Computed values

| Compound | Symmetry | Case | Method | Remark | Result |
|---|---|---|---|---|---|
| gas-phase reaction CH3F → CH2F + H | - | - | PBE0-D3(BJ) | - | C-H distance to the leaving ligand in the reactant 1.091 Å; total Wiberg-Mayer bond order to the leaving ligand 0.94; relaxed force constant of the bond that breaks 527 N/m; Bader charge on the leaving ligand in the reactant 0.02 e; electronic dissociation energy to unrelaxed fragments 460 kJ/mol |
| Si-N bond breaking in silicon nitride (modeled by the cluster Si(NH$_2$)$_3$-NH$_2$) by H2O with assistance from F⁻ in aqueous solution | - | 3 further explicit waters, etchant at 1 mol/L, associative path | ωB97M-V/SMD//B3LYP-D4 | this method missed its lab check | Gibbs energy of the reactant complex relative to the separated reactants (25 °C) 22.4 kJ/mol; Gibbs energy of the first transition state relative to the separated reactants (Si-O forms, 25 °C) 93.1 kJ/mol; Gibbs energy of the intermediate relative to the separated reactants (adduct, 25 °C) 10.8 kJ/mol; Gibbs energy of the second transition state relative to the separated reactants (Si-N breaks, 25 °C) 22.9 kJ/mol; Gibbs energy of the product complex relative to the separated reactants (25 °C) -24.5 kJ/mol |
| wurtzite AlN with Ca on 8.33% of the cation sites and Ti on 8.33% of the cation sites | - | (0001) film at -2% biaxial strain, one quasi-random Al40Ca4Ti4N48 cell, single domain | PBEsol | not checked against measurements | elastic constant C11 339 GPa; elastic constant C12 157 GPa; elastic constant C13 120 GPa; elastic constant C33 321 GPa; elastic constant C44 84 GPa |
| α-cristobalite SiO2(101) with 4.9 Si-H per nm² | - | etch step (*O)3SiH + HF(g) + HF(g) → (*O)3SiF + HF(g) + H2(g) (HF replacing H, with a second HF as the proton's relay), 1.63 nm² cell | transition-state theory on HSE06-D3(BJ)//r²SCAN+rVV10 | r2SCAN+rVV10 missed its lab check on barriers | log10 of the rate constant of crossing the barrier in s⁻¹ (from the adsorbed state, 25 °C) -12.9; log10 of the rate constant of crossing the barrier in s⁻¹ (from the adsorbed state, 250 °C) -2.5; log10 of the rate constant of crossing the barrier in s⁻¹ (from the adsorbed state, 600 °C) 3.0 |
| bare wurtzite ZnO(10-10) | - | ordered monolayer of the phosphonic acid C4H11O3P (R-PO(OH)2 → RPO3H* + H*, R = butyl, H* on a surface anion), 2.39 molecules per nm², 2 per cell | r²SCAN+rVV10 on rev-vdW-DF2 geometries | not checked against measurements; protons moved, so the layer isn't quite the equation's product | reaction energy per molecule (from the uncoated surface and the gas, negative if favourable) -3.91 eV |
| pristine Mo(110) | - | ordered monolayer of the amine C8H19N (R-NH2 → RNH2*, R = octyl), 4.77 molecules per nm², 1 per cell | rev-vdW-DF2 | - | number of gauche bonds in the tails 0 per cell; mean number of bonds to the surface 1 per molecule; bond length from the molecule's N to the surface's Mo 2.34 Å |
| Cl⁻ production by DEA to gas-phase GaCl$_2$(NC$_4$H$_8$) with GaCl(NC$_4$H$_8$) as the neutral fragment | - | ligand: pyrrolidino | PBE0-D3(BJ)//ωB97X-D3(BJ) | not checked against measurements | thermochemical threshold energy at 0 K 0.78 eV |
| RuO$_4$ adsorbed on Ru(0001) with a precoverage of 5.9 CO nm⁻² | - | 1.02 nm² cell | rev-vdW-DF2 | a pose with a barely broken bond is lower; an adsorbed state may be short-lived; it may split as it lands | shortest bond from adsorbate O to surface Ru 1.96 Å; longest Ru-O bond length within the adsorbate 1.94 Å |
| reaction (Cp)* → CHCHCHCHCH* on Si-terminated CoSi2(111) | - | - | optB88-vdW//rev-vdW-DF2 | the same calculation in rev-vdW-DF2 missed its lab check | activation barrier from the adsorbed reactant 0.93 eV |
| bare amorphous InGaZnO4 | - | surface Ga atom (bonded to 3 O, and to N of the adsorbate; 1.0 Å below the adsorbate-free surface's top heavy atom) beside reacted Ta(NMe2)5 (split into C8H24N4Ta (on Ga and O) and C2H6N (on Ga)), coverage 0.86 per nm² | HSE06 ΔSCF on r²SCAN+rVV10 geometries | its lab check passed, but had no case like this; one small patch, and a learned potential made the glass; other products may be lower | core-level Ga 2p3/2 binding-energy shift (relative to the substrate's own line) 0.34 eV |
| β-Si3N4(0001) with 6.0 NH2 and 6.0 NH per nm² | - | band of the antisymmetric Si-N stretch of NH bonded to two Si (one mode per cell) at the reacting site after the step N-H* + SiMe2(NMe2)2 → N-SiMe(NMe2)2* + CH4, 1.5 nm² cell | PBEsol | not checked against measurements; the product may have lower forms | infrared intensity (per cell, field normal to the surface) 23 km/mol |
| Ti substituting for Al at the Σ3 (112)[1$\bar{1}$0] symmetric tilt grain boundary in RuAl with the CsCl structure | - | substituting on the most open Al site, one solute atom per 0.87 nm² | r2SCAN | not checked against measurements; the host has moments that may be an artifact | segregation energy from a substitutional site in bulk RuAl (negative if bound) -0.10 eV |
| single F-for-O substitution in amorphous-phase Ga$_2$O$_3$ | - | at an O site originally bonded to Ga at 1.83 Å, Ga at 1.90 Å, Ga at 1.93 Å | DD-PBE0 | a learned potential made the glass; not checked against measurements; one site in one model; includes a lasting rearrangement of the glass | transition level below conduction band (+1/-1) 0.53 eV |
| diamond-cubic germanium | - | Ag substitutional, net spin 2 μB at charge -1 and 1 μB at charge -2 | HISS | the spin is unsure; such values missed their lab check | relaxation energy (charge -1, from the geometry of charge -2) 0.10 eV; Huang Rhys factor (charge -1, from the geometry of charge -2) 7.9; effective phonon energy (charge -1, along the -1/-2 configuration coordinate) 13 meV; relaxation energy (charge -2, from the geometry of charge -1) 0.10 eV; Huang Rhys factor (charge -2, from the geometry of charge -1) 8.4; effective phonon energy (charge -2, along the -1/-2 configuration coordinate) 12 meV |
| neutral Rh atom interacting with a neutral Cs atom in vacuum | - | lowest electronic state found, classical scattering by the repulsive part of the potential, by centre-of-mass energy | scalar-relativistic LDA | not checked against measurements | momentum-transfer cross section (at 100 eV) 5.19 Å²; momentum-transfer cross section (at 300 eV) 3.48 Å²; momentum-transfer cross section (at 1000 eV) 1.99 Å²; momentum-transfer cross section (at 3000 eV) 1.08 Å² |
| In-Ga-Zn oxide (amorphous, 1:1:4 metal atomic ratio) | - | O atom (neighbours Ga at 1.82 Å (which has 4 O), Zn at 1.89 Å (4 O), Zn at 1.94 Å (4 O)), defect-free, quenched sample 4 | r²SCAN ΔSCF | not checked against measurements; a learned potential made the glass | core-level O 1s binding-energy shift (relative to its element's mean in the defect-free film) -0.13 eV |
| 2D SnTe (monolayer, SnS prototype) | - | at -2% strain along the zigzag axis with the other axis held, uniform polarization reversal at fixed lattice, s is the path length over all atoms | r²SCAN+rVV10 | not checked against measurements | polar displacement of the metals along the armchair axis at s = 0.03 Å 0.16 Å; polar displacement of the metals along the armchair axis at s = 0.08 Å 0.12 Å; polar displacement of the metals along the armchair axis at s = 0.11 Å 0.09 Å; polar displacement of the metals along the armchair axis at s = 0.15 Å 0.05 Å; polar displacement of the metals along the armchair axis at s = 0.2 Å 0.00 Å |
| Si(100)-(2×1), with one H on each dimer atom | - | reaction Si-H* + Hf(NEtMe)4 → Si-Hf(NEtMe)3* + HNEtMe (Hf(NEtMe)4 = tetrakis(ethylmethylamido)hafnium), 1.18 nm² cell | r²SCAN+rVV10 | - | length of the new Hf-Si bond in the product 2.78 Å |
| reaction AlH$_2$(SH)(g) + e⁻ → AlH$_2$(g) + SH⁻(g) | - | - | PBE0-D3(BJ)//ωB97X-D3(BJ) | not checked against measurements | thermochemical threshold energy at 0 K 1.82 eV |
| electron-impact ion-pair formation from gas-phase PtI$_2$ giving PtI⁺ and I⁻ | - | - | ωB97M-V//ωB97X-D3(BJ) | not checked against measurements; unsure, as CCSD(T) disagrees | thermochemical threshold energy at 0 K 8.03 eV |
| In-Ga-Zn oxide (amorphous, 4:2:3 metal atomic ratio) | - | O atom (bonded to 2 In and 2 Zn; 3.13 Å from the defect) at an O vacancy (charge 0; the missing O was bonded to 1 In, 1 Ga and 1 Zn; nearest metals Ga at 1.6 Å, Zn at 1.7 Å, In at 2.3 Å, In at 3.0 Å and Zn at 3.1 Å) | r2SCAN | not checked against measurements; a learned potential made the glass; with the core hole its sign may differ | initial-state O 1s binding-energy shift (relative to its element's mean in the defect-free film) 0.56 eV; initial-state O 1s binding-energy shift (relative to the same atom without the defect) 0.20 eV |
| ordered Ga$_{0.125}$Al$_{0.875}$N | Cm, #8 | substitutional Ru impurity at the Al site, an ordered alloy, on the 4b site with 4 N neighbours at a mean 1.89 Å | r²SCAN with HSE06 band edges | a charge may not be stable | highest stable charge 3 e |
| HfO2 on In-terminated InP(001) | - | O atom (bonded to 2 Hf at 1.90 to 2.02 Å with an angle of 120°; 4.6 Å into the amorphous HfO2 from the interface) in a stack | HSE06 | one small model of the interface | intrinsic-atomic-orbital (IAO) charge of O (ground state) -0.73 e |
| bare Cu(111) | - | RuO4 adsorbed on a full inhibitor layer of trichloro(propyl)silane (bound by Si(nPr)Cl3 → SiC3H7Cl2* + Cl*; 2.0 per nm²), less one molecule per cell,, 1.48 nm² cell | rev-vdW-DF2//r²SCAN+rVV10 | not checked against measurements | molecular adsorption energy (negative if bound) -2.57 eV |
| H$_2$* + F* → HF* + H* on Mo$_3$Si (110), Si-terminated surface | - | - | RPBE//rev-vdW-DF2 | not checked against measurements | reaction energy (each species adsorbed separately) 1.23 eV |
| gaseous GeMe3(NC4H8) | - | name: trimethyl(pyrrolidino)germane | binary-encounter-Bethe (BEB) theory on Hartree-Fock orbitals with an ωB97M-V threshold | not checked against measurements | peak total electron-impact ionization cross section 24.3 Å²; electron energy at the peak of the ionization cross section 73 eV |
| CH$_3$OH* dissociation to CH$_3$O* + H* over the hexagonal MoSi$_2$(10$\bar{1}$1) surface with Si termination | - | - | rev-vdW-DF2 | not checked against measurements | reaction energy (each species adsorbed separately) -1.17 eV |
| SiH$_2$(OH)-GeH$_3$ + CH3C(O)OOH reaction in water (Si-Ge bond oxidation, cluster model of SiGe) | - | 3 further explicit waters, etchant at 1 mol/L, multistep oxidation | ωB97M-V/SMD//B3LYP-D4 | this method missed its lab check | Gibbs energy of the reactant complex relative to the separated reactants (25 °C) 16.9 kJ/mol; Gibbs energy of the first transition state relative to the separated reactants (Si-O forms and 2 H transfers, 25 °C) 69.9 kJ/mol; Gibbs energy of the first intermediate relative to the separated reactants (adduct, 25 °C) 66.2 kJ/mol; Gibbs energy of the second intermediate relative to the separated reactants (adduct, 25 °C) 29.1 kJ/mol; Gibbs energy of the third transition state relative to the separated reactants (Si-O forms, Ge-O forms, Si-Ge breaks and O-O breaks, 25 °C) 81.2 kJ/mol; Gibbs energy of the product complex relative to the separated reactants (25 °C) -448.1 kJ/mol |
| gas-phase dissociation BMe(NMe2) → B(NMe2) + CH3 | - | - | r²SCAN-D4//ωB97X-D3(BJ) | not checked against measurements | bond dissociation energy at 0 K 3.09 eV |
| amorphous Al$_2$O$_3$ with 7.2 OH per 100 Å² of surface | - | reaction [C5HF6O2]* + Mo(CO)6 → [C5HF6O2]Mo(CO)5* + CO at a full inhibitor layer of hexafluoroacetylacetone (enol) (bound by Hhfac + OH* → C5HO2F6* + H2O; 2.7 per nm²), 1.11 nm² cell, gas at 10 Pa | transition-state theory on optB88-vdW//r²SCAN+rVV10 | not checked against measurements; from a constrained structure, not a true saddle; one patch of a glass that a learned potential made; the slab has a lower form; with estimated vibrations | Arrhenius activation energy of the reaction from the adsorbed state (250 °C) 1.97 eV; log10 of the rate constant of the reaction from the adsorbed state in s⁻¹ (250 °C) -6.7; log10 of the reverse rate constant in s⁻¹ (250 °C) 7.1; log10 of the reaction probability per collision (250 °C) -17.6 |
| gaseous ZrFCl | - | name: chlorofluorozirconium | binary-encounter-Bethe (BEB) theory on Hartree-Fock orbitals with an ωB97M-V threshold | not checked against measurements; its ionization threshold is unsure; Hartree-Fock's electronic state may differ from DFT's | electron-impact ionization rate coefficient (Maxwellian electrons, kT = 2 eV) 6.5e-16 m³/s; electron-impact ionization rate coefficient (Maxwellian electrons, kT = 3 eV) 3.5e-15 m³/s; electron-impact ionization rate coefficient (Maxwellian electrons, kT = 5 eV) 1.7e-14 m³/s; electron-impact ionization rate coefficient (Maxwellian electrons, kT = 10 eV) 7e-14 m³/s |
| HF-induced splitting of Sn(OH)$_3$-OSn(OH)$_3$ (SnO$_2$ model cluster) at its Sn–O bond under aqueous conditions | - | no further explicit waters, etchant at 1 mol/L, a path on which the metal first binds the new group | LC-ωPBE-D3(BJ)/SMD//B3LYP-D4 | this method missed its lab check; the metal has fewer neighbors than in many solids, so may react far more easily than its film; the metal may hold too few waters; ωB97M-V's barriers on metals are below measured ones; forms with a further bridge, which can be much lower, were left out | Gibbs energy barrier at 25 °C (largest rise from the reactants or any minimum reached first) 64.3 kJ/mol; log10 of the Eyring rate per bond in s⁻¹ (25 °C, 1 mol/L of etchant) 1.5 |